{"compound": "TiO₂ in the rutile structure with Ti partially replaced by P and Li (3 and 1, respectively, in 16 formula units)", "system": "lowest arrangement found, stress-free, space group P1", "method": "r2SCAN+rVV10", "remark": "not checked against measurements; the rutile cell can't hold a distortion that may lower it", "effective coordination number of Li": 4.7, "largest displacement of Li from its ideal site [Å]": 0.29, "mean bond length of P [Å]": 1.544, "shortest bond of P [Å]": 1.518, "effective coordination number of P": 4, "largest displacement of P from its ideal site [Å]": 0.81}